Computed values

Calculations on SnGeSeTe (Pmn21) (+2% uniaxial strain along [001]) with optB88-vdW yield an E_strain of 0.592 meV/atom and a σ_uniaxial (tensile > 0) of 0.302 GPa.

With SevenNet-0+D3(BJ) (machine-learned potential), we obtain for ordered SnS1.5Se0.5 (Pmc21) ([010] axis strained by +2%, remaining dimensions unchanged) an E_strain of 2.731 meV/atom and a σ_uniaxial (tensile > 0) of 1.838 GPa.

Calculations on Ni3 Pd1 Si4 (Pm) (biaxially strained by +3% in the (001) plane) with GFN1-xTB (tight binding) (remark: doubtful: it relaxed to a cell whose proportions differ from the given one's by over 8%) yield an E_strain of 8.633 meV/atom and an avg. in-plane stress (+ = tension) of 3.292 GPa.

With PET-OMat-S (machine-learned potential), we obtain for Ba1 O6 Pb1 Zr2 (Pmm2) (ε_[100] = -3.6%, uniaxial) an E_strain of 12.28 meV/atom and a σ_uniaxial (tensile > 0) of -6.806 GPa.

With PBEsol, we obtain for Y3InN4 (R-3m) (-2.4% uniaxial strain along [0001], other dimensions held) an E_strain of 8.365 meV/atom and a σ_uniaxial (tensile > 0) of -7.841 GPa.

With PBEsol, we obtain for wolframite-type ZnWO4 (shear strain of +3% between the [100] and [010] directions) an E_strain of 1.004 meV/atom and a shear stress component of 0.978 GPa.

Calculations on Cd3 S1 Te2 (I-4m2) (biaxially strained by +2% in the (100) plane) with PET-OMAD-S (machine-learned potential) yield an E_strain of 5.604 meV/atom and an avg. in-plane stress (+ = tension) of 1.438 GPa.

Calculations on ordered Hf0.5Zr0.5O2 (Cmmm) (ε_[001] = +3%, uniaxial) with LAK yield an E_strain of 12.65 meV/atom and a σ_uniaxial (tensile > 0) of 10.66 GPa.

With PBE+D3(BJ), we obtain for Al5As4Sb (I-4m2) (+0.5% biaxial strain in the (001) plane) an E_strain of 0.382 meV/atom and an avg. in-plane stress (+ = tension) of 0.507 GPa.

With SevenNet-0 (machine-learned potential), we obtain for ordered Sc0.4In0.2Al0.2Ga0.2N (Cm) (biaxially strained by +3% in the (001) plane) an E_strain of 19.32 meV/atom and an avg. in-plane stress (+ = tension) of 8.818 GPa.

With PET-MAD-S 1.6 (machine-learned potential), we obtain for L10 TiGa (P4/mmm) (biaxially strained by +1.2% in the (001) plane) an E_strain of 2.556 meV/atom and an avg. in-plane stress (+ = tension) of 2.182 GPa.

Calculations on ordered Mn3In0.5Ga0.5C (P4/mmm) (biaxially strained by -1.5% in the (001) plane) with PBE (remark: doubtful) yield an E_strain of 8.134 meV/atom.

Calculations on Ag2 As1 I1 Pb1 (P3m1) (biaxially strained by -1.5% in the (0001) plane) with MACE-MPA-0 (machine-learned potential) yield an E_strain of 2.053 meV/atom and an avg. in-plane stress (+ = tension) of -0.759 GPa.

With PET-OMat-S (machine-learned potential), we obtain for ordered Si0.5Ge0.5 (P-3m1) ((11-20) plane strained biaxially by +2.4%, remaining dimensions unchanged) an E_strain of 13.73 meV/atom and an avg. in-plane stress (+ = tension) of 3.926 GPa.

With RPBE, we obtain for Al1 Ti1 (P4/nmm) (ε_[110] = +2%, uniaxial) (remark: doubtful) an E_strain of 1.824 meV/atom.

Calculations on SnSiO4 (Cmmm) (-1.6% biaxial strain in the (100) plane) with PBE yield an E_strain of 8.429 meV/atom and an avg. in-plane stress (+ = tension) of -8.332 GPa.

With PBEsol, we obtain for Cu3 In2 O6 Y1 (C2/m) ([001] axis strained by +2.4%, remaining dimensions unchanged) an E_strain of 6.547 meV/atom and a σ_uniaxial (tensile > 0) of 6.418 GPa.

Calculations on ordered In0.25Ga0.25Al0.5As0.25Sb0.75 (Pm) (ε_[010] = +1%, uniaxial) with PBEsol yield an E_strain of 0.630 meV/atom and a σ_uniaxial (tensile > 0) of 0.726 GPa.

With PET-OMat-S (machine-learned potential), we obtain for B2 C1 Ni2 Y1 (I4/mmm) (biaxially strained by -1% in the (001) plane) an E_strain of 1.961 meV/atom and an avg. in-plane stress (+ = tension) of -2.880 GPa.

Calculations on As1 Bi1 Fe2 O6 (R3) (biaxially strained by +2% in the (0001) plane) with PET-OMat-S (machine-learned potential) yield an E_strain of 6.855 meV/atom and an avg. in-plane stress (+ = tension) of 3.980 GPa.

With PBEsol, we obtain for Ge1 Hf1 O4 (Pmn21) ((001) plane strained biaxially by +1.6%, remaining dimensions unchanged) (remark: doubtful) an E_strain of 7.227 meV/atom.

Calculations on Cr4 Mg1 O8 (F-43m) ((001) plane strained biaxially by +1%, remaining dimensions unchanged) with PET-OMat-S (machine-learned potential) yield an E_strain of 1.700 meV/atom and an avg. in-plane stress (+ = tension) of 2.369 GPa.

Calculations on Zn2Hg2Se3Te (Pm) (-2.4% uniaxial strain along [100]) with Stillinger-Weber (force field) yield an E_strain of 3.339 meV/atom and a σ_uniaxial (tensile > 0) of -1.621 GPa.

With PET-OMat-S (machine-learned potential), we obtain for ordered Hf0.5Zr0.25Ti0.25N (Cm) (biaxially strained by -0.8% in the (001) plane) an E_strain of 2.214 meV/atom and an avg. in-plane stress (+ = tension) of -3.949 GPa.